[MS2] trigonal InAl5As3Sb3 [No. 156]: calculated band gap Eg = 0.86 eV
[r²SCAN+rVV10] cubic Pb2TiSnO6 [No. 225]: mean atomic volume = 12.7 A^3/atom
[rMS-RPBEl] rhombohedral CdInSbSe [No. 160]: calculated band gap Eg = 0.00 eV
[r²SCAN+D3(BJ)] C4H16B5NO11 [P1], +1.5% biaxial strain in the (001) plane (remark: doubtful: the cell isn't fully relaxed): directionally averaged hole effective mass (harmonic mean) = 8.895 m_e, E_strain = 0.330 meV per atom, direction-averaged in-plane stress σip (positive for tension) = 0.398 GPa
[vdW-DF3-opt2] half-Heusler ZrPtPb: electron effective mass m* = 0.79 m_e
[PBEsol+DMFT] hexagonal V3Ir3Ge2Si [No. 189], using the Nb3Ir3Ge2Si cell parameters: largest local d moment surviving at long times in the paramagnet = 1.768 μB, maximum instantaneous local moment of a d shell = 2.463 μB, quasiparticle mass renormalization = 3.390
[HSE06] ZrNiSi3 [Cmmm]: bulk modulus K = 162 GPa
[HISS] orthorhombic Sr2ZrSnO6 [No. 25]: calculated direct gap Eg,dir = 6.565 eV